[HSE06] Si dangling bond (backed by three O) with added H near the interface of SiO2 on Si(001) (model 4), 3.3 Å into the amorphous SiO2 from interface 1 (remark: one site in one model; a lower structure may be missing; this method missed its lab check): binding energy (positive if bound) relative to interstitial H 4.5 Å into the amorphous SiO2 (Fermi level at the CBM of Si) = 3.50 eV